DFT results

formula  space group  system  functional  remark  formation energy E_f [eV]
barium tin tetrafluoride  P4/nmm  V_F^× center (next to 1 Sn), 24-site supercell, all Δμ = 0 relative to the elemental phases  rev-vdW-DF2  -  5.3
SnSi4C5  Cm  neutral F interstitial, 30-atom cell, from the pure elements  SevenNet-l3i5+D3(BJ) (machine-learned potential)  -  0.4
HfZrS3Se  P3m1  neutral O interstitial, 24-atom cell, from the pure elements  r2SCAN+rVV10  doubtful: it includes the strain energy of another functional's geometry  -1.3
LuFeGaO4  R3m  neutral Ga-on-Lu antisite, 28-atom cell, from the pure elements  PBE  -  5.2
Ga3InSe2S2  P3m1  V_Se^× center (next to 3 In), 32-site supercell, all Δμ = 0 relative to the elemental phases  PBE+D3(BJ)  -  1.5
ZnGeCSe  I212121  Se_C^× center, 32-site supercell, all Δμ = 0 relative to the elemental phases  PW91  doubtful: it includes the strain energy of another functional's geometry  0.5
AlWZrC  P-6m2  V_C^× center, 32-site supercell, all Δμ = 0 relative to the elemental phases  SevenNet-l3i5 (machine-learned potential)  -  1.3
Ge3Si  P-6m2  V_Ge^× center (site 2 of 3), Ge-rich environment, 32 atoms per supercell  PET-OMat-S (machine-learned potential)  -  2.3
SnGe4SeTe4  Cm  neutral Ge vacancy (site 4 of 4), 30-atom cell, from the pure elements  LDA  doubtful: it includes the strain energy of another functional's geometry  0.8
Sn9Si3O16  C222  neutral H interstitial, 28-atom cell, from the pure elements  PBEsol  -  1.1
MoWSi2  P-6m2  V_Si^× center, 36-site supercell, all Δμ = 0 relative to the elemental phases  PBE  -  3.6
Zn4SeTe3  Amm2  Te_Se^× center, 32-site supercell, all Δμ = 0 relative to the elemental phases  r2SCAN  -  0.4
AlInO3  R32  O_i^× center, 40-site supercell, all Δμ = 0 relative to the elemental phases  MACE-MPA-0 (machine-learned potential)  -  1.7
HgRu2Si  P4/mmm  V_Ru^× center, 32-site supercell, all Δμ = 0 relative to the elemental phases  PBE  doubtful: it includes the strain energy of another functional's geometry  0.3
ScSbSeTe2  -  neutral Se-on-Sb antisite in a sheet, 35-atom cell, from the pure elements  r2SCAN+rVV10  doubtful: it includes the strain energy of another functional's geometry  1.7
rutile iridium(IV) oxide  -  B_i^× center, Ir-rich environment, 24 atoms per supercell  PBE  -  0.2